According to r²SCAN, the C-Sn pair (C<sub>O</sub>–Sn<sub>Ga</sub>) in β-gallium oxide (lowest-energy configuration for each charge state) (remark: not checked against measurements) has a lowest principal elastic dipole moment at charge -1 and E<sub>F</sub> = E<sub>v</sub> (positive sign: defect expands the lattice) of 16.6 eV, an intermediate principal value of the force dipole tensor (elastic dipole, positive for dilation of the crystal) in the -1 charge state, E<sub>F</sub> at the valence band top of 19.1 eV and a highest elastic dipole principal value for the defect with charge -1, Fermi level at the top of the valence band (expansion positive) of 20.0 eV.